Calculated properties

compound  case  theory  remark  polar displacement of the cations relative to the anions in the film's middle (in-plane magnitude) [Å]  polar displacement of the cations relative to the anions in the film's middle (out-of-plane magnitude) [Å]
freestanding Hf0.5Zr0.5O2 membrane with (211) faces and 5 cation layers, derived from the antipolar orthorhombic Pbca polymorph  -3% equibiaxial strain, adsorbate-free, plane-by-plane Hf/Zr alternation, hkl relative to a 10.0 × 5.2 × 5.1 Å cell  r²SCAN+rVV10  not checked against measurements  0.027  0.009